Computed values

the study of a defect (r2SCAN, against HSE06's band edges) gives interstitial H (H_i) in Be2PoTe [I-42d, tetragonal] a formation energy of the defect with the Fermi level at mid-gap, under growth conditions that favour it of 1.53 eV.
r2SCAN+rVV10 predicts that PtTe5 [P2/m, monoclinic] has a total magnetic moment per atom of 0.0 Bohr magnetons per atom.
HSE06 hybrid DFT predicts that Bi16Ge3Si9O49 [P1, triclinic] has a cell volume per atom of 15 Å³ per atom.
r2SCAN meta-GGA predicts that Hf4ZnC3Bi [P21/m, monoclinic] has a B0 of 144 GPa.